At the HISS level, H interstitial near the a-SiO2/β-Ga2O3(-201) interface (5.2 Å into the β-Ga2O3 from interface 2, bonded to 1 O at charge +1, bonded to 2 Ga at charge -1) (remark: one site in one model; shallow levels aren't counted; its depth differs with its charge) shows a stable charge with the Fermi level at the VBM of β-Ga2O3 of 1 e and a stable charge with the Fermi level at the CBM of β-Ga2O3 of -1 e.